Computed values

harmonic transition-state theory on RPBE//rev-vdW-DF2 run on reaction Ru(CH3)Cp(CO)2* → RuCp(CO)2* + CH3* on Ru(0001) precovered with 7.5 CO per nm², 1.59 nm² cell (remark: may be too fast, as any rise to the separated fragments isn't counted) finished: log10 of the reaction probability per collision from the gas (300 °C, if the layer doesn't block it) = -23.1